{"compound": "TaCl5 on Si(111) terminated by one H atom per surface Si atom", "system": "coverage 0.87 per nm², intact", "method": "HSE06-D3//r²SCAN+rVV10", "remark": "not checked against measurements", "adsorbate binding energy Eb (more negative = stronger binding) [eV]": -0.66}
{"compound": "amorphous SiO2 bearing 4.1 OH per nm², with adsorbed Si2H6", "system": "coverage 0.69 per nm², intact", "method": "rev-vdW-DF2//r²SCAN+rVV10", "remark": "the same calculation in r2SCAN+rVV10 missed its lab check; one small patch, and a learned potential made the glass; the surface is metastable, as it has a lower form", "adsorbate binding energy Eb (more negative = stronger binding) [eV]": -0.51}
{"compound": "TiCl4 + chlorinated monoclinic HfO2(-111) system with 2.3 terminal and 6.9 bridging Cl per nm²", "system": "coverage 0.76 per nm², intact", "method": "rev-vdW-DF2//r²SCAN+rVV10", "remark": "not checked against measurements", "adsorbate binding energy Eb (more negative = stronger binding) [eV]": -0.34}
{"compound": "SiH2(NMe2)2 adsorbed on fluorinated α-Al2O3(0001), with 15.3 bridging F per nm²", "system": "coverage 0.73 per nm², intact", "method": "r²SCAN+rVV10", "remark": "not checked against measurements", "adsorbate binding energy Eb (more negative = stronger binding) [eV]": -0.40}